First-principles data

* Na<sub>5</sub>CuF<sub>8</sub> in Cmmm, orthorhombic: r2SCAN m<sub>e</sub>* (DOS) 12 mₑ, electron effective density of states (Nc) at 300 K 1e+21 cm^-3, separation between the lowest conduction band and the next one of the same spin 0.11 eV, energy offset to the CBM of the other spin channel 4.81 eV, m<sub>h</sub>* (DOS) 15 mₑ, 300 K effective density of valence-band states N<sub>V</sub> 1.4e+21 cm^-3
* trirutile-type Li<sub>2</sub>MoF<sub>6</sub>: r²SCAN+U magnetic moment 0.22 μB/atom
* MnP<sub>3</sub>O<sub>9</sub> in P-1, triclinic: HSE06 computed E<sub>gap</sub> 3.47 eV
* Y2InC in P63/mmc: r2SCAN mean Bader atomic volume of yttrium 16.3 Å3, mean Bader atomic volume of indium 38.9 Å3, mean Bader atomic volume of carbon 20.4 Å3